{"formula": "argutite (GeO2)", "case": "Os_Ge defect, charge +1, spin 3/2, about D2h symmetry, nucleus: Ge with 6 O at 1.84 to 1.91 Å, 2.94 Å from the atom with the most spin, mean of 2 alike", "xc": "HSE06", "remark": "the ground state is unsure; the isotropic part lacks core polarization", "isotropic ⁷³Ge hyperfine constant [MHz]": -10.8, "anisotropic ⁷³Ge hyperfine coupling constant b (A∥ = a + 2b) [MHz]": -0.41}
{"formula": "diamond-cubic Ge", "sg": "Fd-3m", "case": "Fe on Ge's site, at the measured lattice, charge -2, spin 2, about D2d symmetry, nucleus: Ge with 4 Ge at 2.43 to 2.45 Å, 6.17 Å from the atom with the most spin, mean of 4 alike", "xc": "DD-PBE0 on HSE06 geometries", "remark": "the isotropic part lacks core polarization", "isotropic ⁷³Ge hyperfine constant [MHz]": -2.45, "anisotropic ⁷³Ge hyperfine coupling constant b (A∥ = a + 2b) [MHz]": -0.12}
{"formula": "zinc-blende SiGe", "sg": "F-43m", "case": "Ta on Si's site, an ordered alloy, charge 0, spin 1/2, about D2d symmetry, nucleus: Ge with 4 Si at 2.40 Å, 8.21 Å from the atom with the most spin, mean of 8 alike", "xc": "HSE06", "remark": "the isotropic part lacks core polarization", "isotropic ⁷³Ge hyperfine constant [MHz]": -0.50, "anisotropic ⁷³Ge hyperfine coupling constant b (A∥ = a + 2b) [MHz]": -0.02}